{"compound": "Ni6WMg", "space_group": "P4/mmm", "method": "DFT (r2SCAN)", "electric field gradient (EFG) Vzz at magnesium nuclei [×10²¹ V/m²]": 0.17, "quadrupole asymmetry parameter for magnesium": 0.00, "unsigned quadrupole coupling constant (QCC) of Mg [MHz]": 0.817, "highest Mg NQR frequency [MHz]": 0.245, "electric field gradient (EFG) Vzz at tungsten nuclei [×10²¹ V/m²]": 1.26, "quadrupole asymmetry parameter for tungsten": 0.00}
{"compound": "Al5AgSe8", "space_group": "C2", "method": "hybrid DFT (HSE06)", "theoretical Eg (direct) [eV]": 2.19, "theoretical SOC-corrected band gap [eV]": 2.16}
{"compound": "Ni2ZnO4", "space_group": "I4_1/amd", "method": "hybrid DFT (HSE06)", "highest Ni on-site moment magnitude within atom-centered spheres [Bohr magnetons]": 0.88}
{"compound": "Ta2Mn3Fe", "space_group": "P63/mmc", "method": "DFT (r2SCAN)", "remark": "metallic, and in good metals electrons carry most of the heat", "B/G ratio": 1.47, "longitudinal acoustic velocity [km/s]": 5.17, "transverse speed of sound [km/s]": 3.09, "average sound velocity [km/s]": 3.42, "Debye characteristic temperature [K]": 427, "minimal lattice thermal conductivity (k_min) [W m⁻¹ K⁻¹]": 1.1}
{"compound": "Fe2Ba3O8", "space_group": "C2/m", "method": "r2SCAN+U shifted to the HSE06 gap", "static refractive index n(0)": 2.25, "electronic contribution to the dielectric constant": 5.08, "index of refraction at 589 nm": 2.64, "Δn(λ → ∞)": 0.138, "refractive-index anisotropy at 589 nm": 0.559, "energy at which direct absorption first reaches 1 per micrometre [eV]": 1.93}
{"compound": "NbLa4N5", "space_group": "I4", "method": "DFT (r2SCAN)", "nitrogen 2p occupation number per atom": 3.9, "mean energy of the filled nitrogen 2p states measured from the Fermi level [eV]": -3.47}
{"compound": "Pd4Sc3Y2Si6", "space_group": "Immm", "method": "DFT (r2SCAN)", "real relative permittivity (n² − k²) at 633 nm": 7.8, "ε″(633 nm)": 18}
{"compound": "A-site-ordered perovskite Mn4Cu3LaO12", "method": "r2SCAN+U", "shear modulus [GPa]": 105, "Young modulus [GPa]": 270, "negative ratio of transverse to axial strain": 0.29, "mass per unit volume [g/cc]": 6.28, "bulk modulus [GPa]": 211, "AU": 0.03}
{"compound": "Ti6SiTe2", "space_group": "P-62m", "method": "DFT (r2SCAN)", "g(EF) [per eV per atom]": 0.67}
{"compound": "Ag2Mg2Sc", "space_group": "Cmmm", "method": "DFT (r2SCAN)", "electric field gradient (EFG) Vzz at scandium nuclei [×10²¹ V/m²]": -0.35, "quadrupole asymmetry parameter for scandium": 0.63, "unsigned quadrupole coupling constant (QCC) of Sc [MHz]": 1.88, "highest Sc NQR frequency [MHz]": 0.385, "electric field gradient (EFG) Vzz at magnesium nuclei [×10²¹ V/m²]": 0.41, "quadrupole asymmetry parameter for magnesium": 0.63}
{"compound": "Zn11RhSc", "space_group": "C2/m", "method": "DFT (r2SCAN)", "ρλ product along the least favorable axis [×10⁻¹⁶ Ω m²]": 16.1}
{"compound": "ZnIrMnTa", "space_group": "I-4m2", "method": "DFT (r2SCAN)", "average Bader charge of Ta [e]": 1.17, "average Bader charge of Mn [e]": 0.42, "average Bader charge of Ir [e]": -1.73, "average Bader charge of Zn [e]": 0.14}